First-principles data

1. rock-salt YO: PBE calculated bandgap energy 0.00 eV
2. orthorhombic BaScInSe4 (No. 62): the study of doping limits (r2SCAN+rVV10, against HSE06's band edges) p-type Fermi level limit above Ev 0.11 eV, n-type doping limit below the CBM 0.25 eV
3. orthorhombic TlCaCl3 (No. 63): DD-r2SCANH with spin-orbit coupling Eg^dir − Eg (DD-r2SCANH) 0.30 eV
4. orthorhombic K2Li5Pt10(1 0 0) surface (No. 38), a different cut: PBE surface energy σ 0.63 J/m²